Simulation summary

When the ligand transfer O* + PF5 → O-PF4* + F*, which hands F to a top Si atom (originally bonded to 4 O) on amorphous SiO2 (1.4 free OH per nm²) (1.45 nm² cell) is calculated with ωB97M-V//r2SCAN+rVV10 (remark: not checked against measurements; one patch of a glass that a learned potential made; the site is in a strained three-membered ring; the surface is metastable, as it has a lower form), the adsorption energy E_ads prior to reaction, with negative values for exothermic adsorption is -0.58 eV.